First-principles data

A vanadium substitutional on Si in beta-Si3N4 (charge 0, spin 1/2, about Cs symmetry, nucleus: N with 3 Si at 1.73 to 1.74 Å, 4.22 Å from the atom with the most spin, mean of 2 alike) was studied in r2SCAN on HSE06 geometries (remark: in a test radical the isotropic part was over 25% off the all-electron value), where its isotropic ¹⁴N hyperfine coupling a equals 0.94 MHz and its axial ¹⁴N hyperfine coupling b (A∥ = a + 2b) equals 0.13 MHz. diffusion of the interstitial H along the coincidence interface of tetragonal MoSi2(110) with Ta-terminated WC-type TaN(0001) (matched at 4:9 surface cells, rotated by 0.1°, TaN strained by 2.8% and 2.5%) was studied in RPBE (remark: the same calculation in r2SCAN missed its lab check; an idealized interface), where its segregation energy from the same defect in bulk MoSi2 (negative if bound) equals -1.01 eV.